Calculated properties

Formula; Space group; Case; Method; Lattice thermal conductivity [W m⁻¹ K⁻¹]; Isotopically pure lattice thermal conductivity [W m⁻¹ K⁻¹]; Lattice thermal conductivity at a grain size of 100 nm [W m⁻¹ K⁻¹]; Thermal diffusivity due to phonons [mm²/s]; Constant-volume heat capacity [MJ/(m³ K)]; Heat-capacity-weighted anharmonic phonon linewidth as a percentage of frequency
trigonal Ca3TeS2; P-3m1, trigonal; for T = 600 K; r²SCAN+rVV10; 3.1; 3.2; 2.4; 2.0; 1.59; 2.6